| Crystal | Space group | Case | Functional | Remark | Result | experiment |
|---|---|---|---|---|---|---|
| Cu1 Pd2 Pt1 | Cmmm | - | HISS | - | mean density of states in a window of roughly ±0.2 eV centred on E_F 0.614 states/eV per atom; avg. Fermi velocity v_F 5.485 10⁵ m/s | - |
| Ti4RuPd | P4/mmm | - | HSE03 | - | minimum optical phonon frequency ω_min at the Γ point (imaginary modes negative) 104.7 cm^-1 | - |
| HfS2 (hafnium(IV) sulfide) | R-3m | external pressure of 1.5 GPa | HSE06+D3 | - | lattice constant a 3.596 Å; unit-cell parameter c 17.64 Å; calculated density 6.120 g cm⁻³; average nearest-neighbor distance 2.524 Å; shortest Hf nearest-neighbour distance 2.524 Å; first-shell Hf bond distance (max.) 2.524 Å | HfS2 (hexagonal, P-3m1) at ambient pressure: density 6 g/cm³ |
| Ba1 Ga2 Ge1 Mn1 | P4/mmm | - | N12 | - | mean density of states in a window of roughly ±0.2 eV centred on E_F 0.418 states/eV per atom; arithmetic mean of the Voigt and Reuss shear moduli 63.41 GPa; Young's modulus (Voigt–Reuss–Hill average) 152.5 GPa; C11 222.2 GPa; C12 14.22 GPa; C13 13.88 GPa | - |
| Hf1 Nb1 Zn2 | Fm-3m | - | r²SCAN | - | calculated density 9.941 g cm⁻³; average nearest-neighbor distance 2.794 Å; lattice constant a 6.453 Å; average nearest-neighbor distance at the 8-coordinate Nb site 2.794 Å | - |
| AlNbO4 (aluminum orthoniobate) | Cmmm | - | r2SCAN+D3(BJ) | - | CBM effective mass 0.93 m0 | - |
| Zr3S5Te | P3m1 | +1.5% uniaxial strain along [11-20] | rVV10 | - | theoretical E_g 0.0 eV | - |
| orthorhombic CuGeO3 | Pmma | -1% uniaxial strain along [010] | PBEsol+D3(BJ) | not the ground state | largest atomic spin magnetic moment 0.584 μB | - |
| Hf2VTiN4 | Pmm2 | - | SevenNet-0 (machine-learned potential) | - | bulk modulus K 271 GPa | - |
| C2 P2 Ti3 V1 | P3m1 | - | r²SCAN | - | phonon-limited basal-plane resistivity at 300 K 41.57 μΩ-cm; e-ph resistivity at 300 K (I ∥ c) 46.16 μΩ-cm; e-ph coupling constant 0.385; electron MFP at 300 K 4.752 nm | - |
| Ba1 Ca1 O4 | C2/m | - | r²SCAN | - | maximum phonon frequency at Γ (simulation cell) 938.2 cm^-1 | - |
| Hg1 I3 Sb1 Zn2 | Pm | - | GGA-PBEsol | - | θ_D^el 111.5 K | - |
| KPbIrH6 | F-43m | - | HSE | - | average volume per atom 13 Å³ per atom | - |
| Cu2 In1 Pt1 | I-4m2 | - | HSEsol+SOC | - | mean density of states in a window of roughly ±0.2 eV centred on E_F 0.263 states/eV per atom; avg. Fermi velocity v_F 10.02 10⁵ m/s | - |
| Au1 Pt1 Ti6 | Pm-3 | - | GGA-PBEsol | - | mean density of states in a window of roughly ±0.2 eV centred on E_F 1.113 states/eV per atom | - |
| antifluorite dipotassium monosulfide | - | ε_[111] = +1%, uniaxial | GGA-PBEsol | - | theoretical E_g 2.3 eV | - |
| Ir1 Rh1 Si1 Zn1 | F-43m | - | PET-MAD-S 1.6 (machine-learned potential) | without LO-TO splitting | highest-frequency Γ mode without LO–TO splitting 262 cm^-1 | - |
| Cu1 Ga2 Pd2 Y1 | P-3m1 | - | r²SCAN | - | ρ_0 × λ (∥ c) 16.67 10⁻¹⁶ Ω m² | - |
| Au3 O1 | P-31m | - | r2SCAN+SOC | - | average volume per atom 16 Å³ per atom | - |
| ZnTiPt6 | P4/mmm | - | r²SCAN | - | calculated density 17.91 g cm⁻³; average nearest-neighbor distance 2.748 Å; lattice constant a 3.915 Å; unit-cell parameter c 7.763 Å; average nearest-neighbor distance at the 12-coordinate Zn site 2.771 Å | - |
| ZrTiNi6 | Cmmm | - | r2SCAN+rVV10 | - | heat of formation -0.4 eV atom⁻¹ | - |
| Mo3 Nb2 | R-3m | external pressure of 2 GPa | r2SCAN+D3(BJ) | - | average volume per atom 16 Å³ per atom | - |
| Nb3 Zn1 | Pm-3n | - | PET-OMat-S (machine-learned potential) | without LO-TO splitting | highest-frequency Γ mode without LO–TO splitting 219 cm^-1 | - |
| Ca3Ag | P-6m2 | - | DFT-LDA | - | heat of formation -0.1 eV atom⁻¹ | - |